Q: What does r2SCAN give for Mg on Hf's site next to Y on Hf's site in HfZrO4 (Pc) (polar orthorhombic phase, Hf and Zr in alternate (001) planes, charge -1, atom: Y with 7 O at 2.14 to 3.05 Å, part of the defect)?
A: The ground-state partial charge on yttrium from Bader analysis is 2.22 e.

Task: estimate the HSE06-D3//r2SCAN+rVV10 result for CoCp(CO)2 adsorbed on hydroxylated β-Ga2O3(010), with 5.8 terminal OH and 5.8 bridging OH per nm² (not dissociated, surface concentration 0.73E14 cm-2) (remark: not checked against measurements).
Answer: binding energy to the surface (negative if bound) -0.78 eV

Task: estimate the HSE06 on r2SCAN+rVV10 geometries result for antipolar orthorhombic (Pbca) ZrO2 with Al on 12.5% of the cation sites and compensating vacancies on 3.12% of the O sites, with the dopants filling adjacent cation planes in turn, normal to the polar phase's b axis (stress-free, Zr28Al4O62 cell) (remark: not checked against measurements; the polar phase is strongly distorted).
Answer: ΔE_HOMO relative to the polar Pca2_1 phase, aligned at the anions 0.09 eV and ΔE_CBM vs polar Pca21 phase (anion alignment) -0.03 eV

Task: estimate the transition-state theory on PBEsol with r2SCAN+rVV10's prefactor result for a Co adatom on Cu(110) (remark: the same calculation in r2SCAN+rVV10 missed its lab check on barriers; the adatom is metastable, as it's lower once it enters or rearranges the surface; the prefactor is assumed, and may be tenfold off).
Answer: single-path hopping rate in the most favorable direction at 25 °C 3.6e+06 s⁻¹, single-path hopping rate in the most favorable direction at 100 °C 5.9e+07 s⁻¹, single-path hopping rate in the most favorable direction at 250 °C 1.4e+09 s⁻¹ and single-path hopping rate in the most favorable direction at 400 °C 8.6e+09 s⁻¹

Task: estimate the PBEsol ΔSCF on r2SCAN+rVV10 geometries result for a C atom (in CH5InN; bonded to 3 H and In) of the adsorbed product of the step O-InMe2* + NH3 → O-InMe(NH2)* + CH4 (earlier: InMe3 binds at O-H and loses Me as CH4) on α-cristobalite SiO₂(101) surface with 4.9 single silanol groups per nm² (at a coverage of 0.61/nm²) (remark: its lab check passed, but had no case like this; the product may have lower forms).
Answer: C 1s core ionization energy (relative to the vacuum level of the surface with no adsorbate, calibrated using one experimental peak) 290.19 eV

Task: estimate the HSE06 result for F on O's site next to Y on Ti's site in anatase TiO2 (I41/amd) (charge +1, spin 1/2, about C2v symmetry, nucleus: Ti with 6 O at 1.82 to 2.14 Å, 2.14 Å from the atom with the most spin, mean of 2 alike) (remark: a lower, rearranged state exists).
Answer: ⁴⁷Ti hyperfine matrix eigenvalue with the smallest absolute value 2.47 MHz, principal titanium-47 hyperfine parameter of intermediate magnitude 2.83 MHz, ⁴⁷Ti principal hyperfine coupling constant (largest in magnitude) 3.00 MHz and a_iso^core(⁴⁷Ti) -0.94 MHz

Task: estimate the PBEsol on r2SCAN geometries result for Rh migration by the vacancy mechanism in Ag (Fm-3m) (on Ag's site, paired with a vacancy of Ag) (remark: the same calculation in r2SCAN missed its lab check on differences between solutes).
Answer: activation energy of diffusion with equilibrium vacancies 2.29 eV and diffusion activation energy at constant vacancy concentration 1.30 eV

Q: What does HSE06-D3(BJ)//r2SCAN+rVV10 give for a neutral Bi atom on Si's site in clean Si(001)-2×1, with its top layer of As (2.36 nm² cell) (remark: r2SCAN+rVV10 missed its lab check; its electronic state is in doubt)?
A: The ΔE(9→2), negative when favorable is -0.71 eV, the third-layer segregation energy between the dimer rows, referenced to the ninth layer, negative if favourable is -0.29 eV, the E_seg, 9th → 4th layer, between dimer rows (negative if favorable) is -0.22 eV, the E_seg, 9th → 4th layer, under a dimer row (negative if favorable) is 0.28 eV and the ΔE(9→6), negative when favorable is -0.02 eV.

Q: What does r2SCAN give for Mo5Si3 (I4/mcm) (W5Si3-type structure, in shear on (010) along [001], other stresses relaxed) (remark: not checked against measurements)?
A: The engineering shear strain at peak shear stress is 24.5 %.

Q: What does binary-encounter-Bethe (BEB) theory on G0W0 levels//ωB97X-D3(BJ) give for gaseous InMe(NiPr2) (name: (diisopropylamido)(methyl)indium) (remark: not checked against measurements)?
A: The Maxwell-averaged electron ionisation rate coefficient ⟨σv⟩ at Te = 2 eV is 1.4e-15 m³/s, the Maxwell-averaged electron ionisation rate coefficient ⟨σv⟩ at Te = 3 eV is 8.2e-15 m³/s, the Maxwell-averaged electron ionisation rate coefficient ⟨σv⟩ at Te = 5 eV is 4.5e-14 m³/s and the Maxwell-averaged electron ionisation rate coefficient ⟨σv⟩ at Te = 10 eV is 2.1e-13 m³/s.

Q: What does r2SCAN give for Si substituting for P in zincblende GaP (charge -1, atom: P with 4 Ga at 2.34 to 2.37 Å, 3.9 Å from the defect)?
A: The ground-state partial charge on phosphorus from Bader analysis is -0.80 e and the P Bader charge variation ΔQ with respect to the perfect lattice is 0.00 e.

Task: estimate the LAK with a full core hole on r2SCAN geometries result for an O atom (neighbours In at 2.04 Å (which has 5 O), In at 2.10 Å (6 O), In at 2.11 Å (6 O)) in indium gallium oxide (amorphous, 1 In per 1 Ga) (no defects, quench #5, broadening = 1 eV, energy calibrated to expt. ZnO peak) (remark: not checked against measurements; a learned potential made the glass).
Answer: O K-edge XANES peak height (absolute cross section, peak 1 of 3) 0.79 Mb, σ_peak (O K-edge, 2nd of 3 peaks) 1.05 Mb and O K-edge XANES peak cross-section (peak 3 of 3) 0.33 Mb

Q: What does r2SCAN give for a freestanding 0.62 nm thick membrane with (010) surface orientation, made of titanium silicide TiSi₂ (#70) (a the smallest lattice constant and c the largest, thickness 9 atomic layers, Si outermost on each face with the cut 0.72 Å above the next Ti layer, ordered one-sided adsorption of 4.9 O atoms per square nanometer on top)?
A: The O height above the topmost atom of the film is 0.85 angstrom, the shortest O–Si adsorbate–substrate distance is 1.66 angstrom and the shortest O–Ti adsorbate–substrate distance is 1.87 angstrom.

Task: estimate the RPBE//r2SCAN+rVV10 result for the reaction GeH3SiH3(g) → GeH2SiH3* + H* (dissociative adsorption) at neighbouring atoms of two dimers in one row (bare Si and bare Si) on otherwise H-covered Si(001)-2×1 (2.36 nm² cell) (remark: not checked against measurements).
Answer: adsorption energy before reaction (negative if bound) 0.10 eV and reaction energy relative to the separated reactants -2.06 eV

Q: What does HSE06 on r2SCAN geometries give for a Zn atom (bonded to 4 O at 1.93 to 2.10 Å) in indium zinc oxide (amorphous, 1 In per 5 Zn) (pristine, quenched model 6) (remark: such values missed their lab check; a learned potential made the glass)?
A: The C_Q (e²qQ/h) of ⁶⁷Zn is -24.6 MHz.

Task: estimate the r2SCAN+rVV10 result for the ligand transfer F* + BCl3 → Cl* + BFCl2, which hands Cl to a top Sc atom (originally bonded to 6 F) on hexacoordinate site on the (100) face of ScF₃ (surface unit cell of 1.62 nm²).
Answer: zero-point energy contribution to the activation energy from the adsorbed state -0.01 eV, zero-point vibrational energy correction to the TS energy, with separated reactants as the zero of energy 0.04 eV, ΔZPE_ads (before reaction) 0.05 eV and reaction ZPE change, ΔZPE_rxn (separated products minus separated reactants) 0.03 eV

Task: estimate the PBE0-D3(BJ) on r2SCAN+rVV10 geometries result for one Ne atom in amorphous ZnSnO3 (at one cell's bottleneck, in a ring of 4 Sn, 1 Zn and 5 O atoms, centred 1.63 Å from the nearest atom of the undisturbed glass, closest contact Ne to O 2.20 Å) (remark: not checked against measurements; a learned potential made the glass; the energy may include a settling of the glass).
Answer: ETS − E_gas for permeation (TS: highest point of the easiest path through the glass, gas: free-gas reference state) 2.42 eV

Q: What does harmonic transition-state theory on RPBE//rev-vdW-DF2 give for the reaction RuF₅* + Al* → RuF₄* + AlF* on Ru(0001) precovered with 13.8 Al per nm² (1.02 nm² surface supercell) (remark: an adsorbed state may be short-lived; it may split as it lands; the surface itself rearranges; the barrier may be too high, as the path starts above the reactants' lowest state; may be too fast, as any rise to the separated fragments isn't counted; further bonds break past the saddle)?
A: The common logarithm of the rate constant of the forward reaction in s⁻¹ per site, at 200 °C and unit coverages is -2.3, the common logarithm of the rate constant of the forward reaction in s⁻¹ per site, at 300 °C and unit coverages is 0.4 and the common logarithm of the rate constant of the forward reaction in s⁻¹ per site, at 400 °C and unit coverages is 2.4.

Task: estimate the HSE06 on r2SCAN geometries result for an O atom (bonded to 1 In and 2 Ga; 3.09 Å from the defect) at an O vacancy (charge +2; the missing O was bonded to 1 In and 2 Ga; nearest metals Ga at 1.7 Å, Ga at 2.3 Å, In at 2.5 Å, Ga at 3.0 Å and Ga at 3.2 Å) in indium gallium oxide (amorphous, 1 In per 5 Ga) (remark: such values missed their lab check; a learned potential made the glass).
Answer: ¹⁷O QCC (C_Q) 5.02 MHz

Task: estimate the HSE06 (relaxed in HSE06) result for a substitutional nitrogen impurity (N_O) in amorphous In-Ga-Zn-O of composition In:Ga:Zn = 3:1:2 (on the oxygen site formerly bound to zinc at 1.93 and 2.22 Å and to indium at 2.17 and 2.26 Å) (remark: a learned potential made the glass; not checked against measurements, and a related check on crystals missed; one site in one model; includes a lasting rearrangement of the glass).
Answer: correlation energy U 0.01 eV

Task: estimate the ωB97M-V//ωB97X-D3(BJ) result for the gas-phase dissociation MnCp(CO)2(PH3)⁻ (in loosely held pieces) → MnCp(CO)2⁻ + PH3 (remark: not checked against measurements; the double hybrid and the other functionals disagree).
Answer: energy change on dissociation at 0 K 0.18 eV

Q: What does r2SCAN on r2SCAN+rVV10 geometries give for a surface Zr atom (bonded to 6 O; 1.9 Å below the adsorbate-free surface's top heavy atom) beside reacted Ta(NMe2)5 (turned into C10H31N5Ta (with H from the slab, on O)) on hydroxylated m-ZrO₂(1̄11) at a bridging OH coverage of 4.5 nm⁻² (at a coverage of 0.75/nm²) (remark: other products may be lower)?
A: The initial-state Bader charge of Zr (no core hole) is 2.61 e and the final-state Bader charge of Zr, including the core-hole charge is 2.65 e.

Task: estimate the HSE06 result for a Ga vacancy near the SiO₂/GaN(11̄00) interface (d = 6.2 Å from interface 2 into GaN, NN: 4 N) (remark: one site in one model; the defect moves or rebonds away from this site; this method missed its lab check).
Answer: (+2/0) charge transition level above the a-SiO₂ VBM 2.19 eV and trap level (+2/0) below EC of a-SiO₂ 5.28 eV

Task: estimate the DD-PBE0 on HSE06 geometries result for a vacant Si site in zircon-type O₄SiZr (charge 0, spin 1, about C1 symmetry, nucleus: Zr with 8 O at 1.97 to 2.37 Å, 4.27 Å from the atom with the most spin) (remark: a lower, rearranged state exists; the state is in doubt).
Answer: ⁹¹Zr quadrupole coupling constant CQ -44.7 MHz and atomic spin population (Voronoi partitioning) 0.002 electrons